clean Ru(0001) surface, surface Ru atom (bonded to H and 9 Ru; level with the adsorbate-free surface's top heavy atom) beside reacted EtI (split into C2H5 (on Ru) and I (on Ru)), surface coverage 0.99 nm⁻² by r2SCAN ΔSCF on r2SCAN+rVV10 geometries (remark: its lab check passed, but had no case like this; other products may be lower) => binding energy of the Ru 3d5/2 photoemission line (zero at the Fermi level, calibrated using one measured line) 279.65 eV, ΔEB(Ru 3d5/2) relative to the substrate line -0.34 eV, initial-state part of BE(Ru 3d5/2) − BE(substrate Ru 3d5/2) -0.29 eV, ΔBE_final(Ru 3d5/2) vs. substrate peak -0.05 eV